DFT results

cubic boron nitride, Co-on-B substitution (Co_{B}), q = 0, S = 1, approx. Cs point group by DD-PBE0 on HSE06 geometries → summed spin population Σρ(B) 0.07 electrons, summed spin population Σρ(Co) 1.61 electrons, summed spin population Σρ(N) 0.32 electrons